First-principles data

Q: What does SevenNet-0 (machine-learned potential) give for NiSc3BC3 (Cm, No. 8)?
A: The isotropic shear modulus μ (Hill approximation) is 55.98 GPa and the E_Hill is 149.1 GPa.

Q: What does r2SCAN meta-GGA give for a sheet of AlPd5I2 (+1.5% uniaxial strain in its plane, at right angles to a shortest lattice vector) (remark: without LO-TO splitting)?
A: The highest-frequency Γ mode without LO–TO splitting is 265 cm^-1.

Task: estimate the PBE+D3(BJ) result for HfWS2Te2 (P-6m2, No. 187).
Answer: mass density 8.872 g/cc, average nearest-neighbor distance 2.680 Å, lattice parameter a 3.271 Å, length of lattice vector c 13.77 Å and average nearest-neighbor distance at the 6-coordinate Hf site 2.925 Å

Q: What does PBE+D3(BJ) give for TiZrSe2Te2 (P2/m, No. 10) (-1.6% biaxial strain in the (001) plane)?
A: The average DOS within approximately ±0.2 eV of the Fermi level is 0.306 states/eV per atom, the strain-induced change in total energy is 4.081 meV atom⁻¹ and the mean in-plane stress (negative in compression) is -1.416 GPa.